Calculated properties

- amorphous 2:3:1 indium-gallium-zinc oxide, O atom (bonded to 1 In and 2 Ga; 3.40 Å from the defect) at interstitial H (charge -1; as H on metal; nearest metals Ga at 1.7 Å, Zn at 1.8 Å, Ga at 2.7 Å, Ga at 3.1 Å and In at 3.2 Å): r2SCAN (remark: not checked against measurements; a learned potential made the glass; usually not the lowest form at this charge; without the cell's charged background, about 0.2 eV higher per unit of positive charge; with the core hole its sign may differ) O 1s binding energy shift in the initial-state approximation, relative to the O mean in the pristine film 0.21 eV, initial-state chemical shift of the O 1s XPS binding energy from the same atom's defect-free value -0.02 eV